DFT results

IrO₂ [P4₂/mnm, no. 136], diffusion of interstitial Sb; r²SCAN (remark: a structure wasn't relaxed in its final electronic state); Q_Bader(Sb), lowest-energy state 3.05 e; local magnetic moment on Sb in the most stable configuration 0 Bohr magnetons; relaxation volume in the lowest-energy state 15.1 Å³; d_min(Sb-O) in the lowest-energy configuration 1.97 angstrom
amorphous In-Zn-O with In:Zn = 1:2, O atom (of a hydroxyl; neighbours Zn at 2.00 Å (which has 4 O), In at 2.17 Å (6 O), In at 2.24 Å (6 O); H at 1.020 Å; 1.02 Å from the defect) at interstitial H (charge +1; as a hydroxyl; nearest metals Zn at 2.3 Å, Zn at 2.4 Å, In at 2.4 Å, Zn at 2.4 Å and In at 2.8 Å), broadened by 1 eV, energy scale aligned to the experimental peak of ZnO; LAK with a full core hole on r²SCAN geometries (remark: such values missed their lab check; a learned potential made the glass); oxygen K-edge XAS onset (0.25 Mb cross-section threshold) 533.40 eV; center of gravity of the O K-edge absorption from 528 to 548 eV 539.59 eV; photon energy of the 1st of 2 absorption maxima at the oxygen K edge 535.1 eV; hν at the 2nd of 2 O K-edge absorption maxima 539.9 eV
GaP:Be (F-43m, N_Be = 7.7×10²⁰ cm⁻³, 3.12% of Ga sites), periodic neutral impurities, r2SCAN lattice of the undoped host, spin-orbit coupling neglected; TASK on r²SCAN geometries (remark: not checked against measurements); band velocity renormalization v/v_undoped at the Fermi surface (corrected for Brillouin-zone folding) 0.99; unfolded spectral weight at the Fermi level 99 %; Be contribution to the band at the Fermi level 0.7 %; host band weight on the substitution site before doping (at the Fermi surface) 0.8 %
transition state of the gas-phase ligand exchange MoO2(acac)2 + SiH2I2 → MoO2(acac)I + SiH2IOC(CH3)(CHC(CH3)(O)), singlet path; acac: acetylacetonate; ωB97X-D3(BJ); imaginary frequency ν‡ (absolute value) 23 1/cm; net charge of the first reactant fragment from Hirshfeld population analysis 0.43 e
amorphous SiO2 with 4.1 OH per nm², band of the rock of CH3 bonded to Si (mixed with the symmetric Si-O stretch of O bonded to two Si; the highest in wavenumber of 3 such; 2 modes per cell) at the reacting site after the step O-H* + O-SiMe2(NMe2)* → (O)2SiMe2* + HNMe2 (earlier: SiMe2(NMe2)2 binds at O-H and loses NMe2 as HNMe2), 1.5 nm² cell; rev-vdW-DF2 (remark: such values missed their lab check in r2SCAN+rVV10; one small patch, and a learned potential made the glass; the product may have lower forms); mean harmonic wavenumber weighted by IR intensity 850 1/cm
2H-stacked WSe₂ (P63/mmc) in which oxygen substitutes for 2.08% of the selenium atoms (impurity density 6.7×10²⁰ cm⁻³), bulk layered host at its undoped r2SCAN+rVV10 lattice constants, regularly spaced neutral dopants, without spin-orbit effects; LAK on r²SCAN+rVV10 geometries (remark: not checked against measurements); energy of the conduction-band valley at fractional position 0.25 along the K→H line relative to the conduction-band minimum, undoped host 0.263 eV; doped-minus-undoped energy of the conduction valley at 0.25 of the way from K to H relative to the conduction band edge -0.076 eV; depth of the K valence valley below the VBM, undoped host 0.222 eV; Δ(E_VBM − E_K) of the valence valley at K on doping 0.065 eV
aqueous Ge-Si scission with NH₂O⁻ as the etching species (GeH(SiH₃)(OH)-SiH₃ cluster for SiGe), reactants plus 3 explicit H2O, etchant conc. 1 M, direct non-adduct route; LC-ωPBE-D3(BJ)/SMD//B3LYP-D4 (remark: this method missed its lab check; no saddle was found, so a constrained structure stands in for it); Gibbs free energy change from the isolated reactants to the first transition state, where the germanium–oxygen bond forms and the germanium–silicon bond breaks, at 25 °C 98.8 kJ/mol
a-InGaZnO (In:Ga:Zn = 3:1:2), O atom (neighbours Zn at 1.93 Å (which has 4 O), Zn at 2.11 Å (4 O), In at 2.18 Å (5 O), In at 2.33 Å (5 O); 2.49 Å from the defect) at an O vacancy (charge +2; the missing O was bonded to 1 In and 3 Zn; nearest metals Zn at 2.2 Å, In at 2.3 Å, Zn at 2.5 Å, Zn at 2.5 Å and Zn at 3.4 Å), broadened by 1 eV, energy scale aligned to the experimental peak of ZnO; r²SCAN with half a core hole (remark: not checked against measurements; a learned potential made the glass); O K-edge absorption cross section at the 1st of 4 peaks 0.98 Mb; peak absorption cross section at the oxygen K edge (2nd peak out of 4) 1.01 Mb; O K-edge absorption cross section at the 3rd of 4 peaks 0.70 Mb; oxygen K-edge X-ray absorption cross section at peak 4 of 4 0.54 Mb